* Ti2TaWCo8 [#156]: MACE-MPA-0 (machine-learned potential) K0 202 GPa
* HfTaC2(110) surface [#123], slab thickness = 9.0 Å: DFT (PBEsol) surface formation energy 1.78 J m-2
* Sn3Ge5 [P3m1], Tl substituting for Sn (site 1 of 3), 1 in 12: PBE+D3(BJ) ΔE_sub 0.88 eV
* ordered W0.5Mo0.5(001) surface [#11], slab thickness = 15.6 Å: DFT-LDA electronic density of states near the Fermi level (within about 0.2 eV) 0.644 states/eV per atom
* Ga6TeSe5, sheet: DFT (PBEsol) avg. NN distance rNN 2.472 Å, height difference Δz between the highest and lowest atoms 4.979 Å, lattice parameter a 6.584 Å, average nearest-neighbor distance around Se (CN = 3) 2.475 Å, average nearest-neighbor distance around Te (CN = 3) 2.639 Å
* BeCdSn2P4 [#82]: r2SCAN+D3(BJ) (remark: doubtful) average electron effective mass 0.25 m_0
* Ge2Sn [#156], In_Sn (site 2 of 2), site fraction 1/8: revTPSS (remark: doubtful: it includes the strain energy of another functional's geometry) ΔE_sub 0.39 eV
* indium arsenide (InAs), film, in (110) orientation,, film thickness ~9 Å: DFT (PBE) E_vac − E_VBM 4.89 eV
* ordered Cd0.5Zn0.5O(11-20) surface [#156], slab thickness = 5.1 Å: DFT (PBEsol) E_vac − E_VBM 5.85 eV
* PtSSe [#11], free-standing 2D crystal, 1L: PBE+D3(BJ) electron affinity (EA) 4.39 eV
* 2H-silicon carbide(10-10) surface, 8.0 Å film with H-terminated surfaces: DFT-LDA E_vac − E_VBM 4.94 eV
* ordered Sn0.5Ge0.5Se [#26]: rVV10 lattice parameter a 4.088 Å, unit cell dimension b 4.560 Å, c-axis length 11.55 Å, density 5.386 g/cm³, avg. NN distance rNN 2.664 Å, average interlayer spacing 5.778 Å